formula, symmetry, case, functional, remark, result
Hf2Sb, #139, "(001) surface plane, 18.9 Å slab", r²SCAN, -, density of states within about 0.2 eV of the Fermi level 1.052 states/eV per atom
Au3CuGa2, Pmmn, "(010) surface, 10.7 Å film", GAM, -, density of states within about 0.2 eV of the Fermi level 0.315 states/eV per atom
Be2CdZn2Se5, R3m, "neutral Se vacancy (next to 1 Be and 3 Zn), 40-atom cell, from the pure elements", PET-OMat-S (machine-learned potential), -, defect formation energy 3.63 eV
Pd3AuSn, -, "(001) slab, about 9 Å thick, orientation given in the ordered crystal's axes, with silver in place of the outermost tin", HSE06, -, computed band gap 0.00 eV
HfTaNb, #156, "(11-20) surface plane, 11.7 Å slab", r²SCAN, -, mean distance to the nearest neighbour 2.770 Å; distance between the film's outermost nuclei 9.393 Å; shortest distance between two atoms 2.698 Å
Ag4Zn, #12, "Cu incorporated on the Zn sublattice, 1/7 substitution", vdW-DF2, doubtful: it includes the strain energy of another functional's geometry, substitution energy 0.12 eV
Li3SbS4, I-42m, "P substituting for Sb, 1 in 8", r²SCAN+rVV10, -, computed widest gap near the Fermi level 2.589 eV; computed gap between filled and empty levels 2.589 eV
xifengite (Fe5Si3), -, "Ir incorporated on the Si sublattice, 1/12 substitution", MACE-MPA-0 (machine-learned potential), -, substitution energy 2.06 eV